{"formula": "C6H5AsO3", "sg": "P2_1/m", "case": "pressurized to 1 GPa", "xc": "r2SCAN0", "theoretical band-gap energy [eV]": 3.96}
{"formula": "ordered Hf0.5Zr1.5NiGeSi", "sg": "Cm", "case": "pressurized to 5 GPa", "xc": "r²SCAN", "unit-cell parameter a [Å]": 9.747, "b [Å]": 3.861, "c lattice constant [Å]": 9.491, "theoretical density [g cm⁻³]": 8.120, "average nearest-neighbor distance [Å]": 2.467, "shortest bond length from Zr to its first coordination sphere [Å]": 2.692}